HSE06 ΔSCF on r2SCAN geometries gives an In atom (neighbours O at 2.10, 2.10, 2.11, 2.18 and 2.19 Å; nearest metal Zn at 2.96 Å) in amorphous InGaZnO4 of low density (5.24 g/cm³) (defect-free, quenched sample 8) (remark: not checked against measurements; a learned potential made the glass) a core-level In 3d binding-energy shift (relative to its element's mean in the defect-free film) of -0.39 eV.